B4Al2PSb5 [P3m1, No. 156] by PET-OMAD-S (machine-learned potential) -> compression modulus 82 GPa
AlNi2Pd [P4/mmm, No. 123] by r²SCAN -> compression modulus 193 GPa
Zr5Se4 [I4/m] by r²SCAN -> compression modulus 84 GPa
LaFe2Si [P63/mmc] by r²SCAN -> compression modulus 63 GPa
BiTaGa2O8 [Cmmm, No. 65], at p = 6 GPa by r²SCAN -> compression modulus 235 GPa
Al2Co3Ta [P4/mmm, No. 123] by PBEsol -> compression modulus 211 GPa
Cu2AgRh [Pmm2, No. 25] by PBEsol -> compression modulus 177 GPa
LaFAt2 [R3m] by rev-vdW-DF2 -> compression modulus 26 GPa
Cs2TlInCl6 [P4/mmm] by PET-OMAD-S (machine-learned potential) -> compression modulus 23 GPa
NbLuO4 [P2/c, No. 13] by MACE-MPA-0 (machine-learned potential) -> compression modulus 148 GPa
Al3NiTi [P3m1, No. 156] by SevenNet-l3i5 (machine-learned potential) -> compression modulus 96 GPa
CoHgS2 [R-3m, No. 166] by MACE-MPA-0 (machine-learned potential) (remark: doubtful: it relaxed to a cell whose proportions differ from the given one's by over 8%) -> compression modulus 37 GPa
SnOsVLi [F-43m, No. 216] by optB88-vdW -> compression modulus 162 GPa
TlAl7Ir2Ba2 [P2/m, No. 10] by PBEsol -> compression modulus 62 GPa
GaBN2 [P3m1, No. 156] by PBEsol -> compression modulus 246 GPa
Nb7Ta2 [C2/m, No. 12] by PBEsol -> compression modulus 187 GPa
BeCd7SeTe7 [R3m, No. 160] by SevenNet-0 (machine-learned potential) -> compression modulus 35 GPa
Cu2Ta [I4/mmm, No. 139] by MACE-MPA-0 (machine-learned potential) -> compression modulus 151 GPa
Cr2HfN [Immm, No. 71] by PET-OMat-S (machine-learned potential) -> compression modulus 140 GPa
Cd3Hg3SSe5 [P3m1, No. 156] by PBEsol -> compression modulus 53 GPa
Zr4N [Cmce, No. 64] by MACE-MPA-0 (machine-learned potential) -> compression modulus 114 GPa
AuCoCaSi2 [I-4m2, No. 119] by r²SCAN -> compression modulus 109 GPa
ZnNi2Hf [P4/mmm, No. 123] by PBEsol -> compression modulus 161 GPa
GaInNb4C2 [P-6m2, No. 187] by PET-MAD-S 1.6 (machine-learned potential) -> compression modulus 149 GPa
GeBiTe3 [R-3, No. 148] by MACE-MPA-0+D3(BJ) (machine-learned potential) -> compression modulus 33 GPa
LaWO4 [Cmmm] by MACE-MPA-0 (machine-learned potential) -> compression modulus 147 GPa
Al4GaP5 [I-4m2, No. 119], lattice fixed to that of GaAl4As5 by r²SCAN -> compression modulus 55 GPa
D0a Ni3Ta by EAM (force field) -> compression modulus 204 GPa
Ag2SrSiTe3Se [P1, No. 1] by MACE-MPA-0+D3(BJ) (machine-learned potential) -> compression modulus 35 GPa
Ti2FeIr2PdAl2 [P-4m2] by r²SCAN -> compression modulus 202 GPa
AlW6Ta [R-3m, No. 166] by PET-OMat-S (machine-learned potential) -> compression modulus 254 GPa
Pd2Ni9Fe [P4/mmm, No. 123] by EAM (force field) -> compression modulus 158 GPa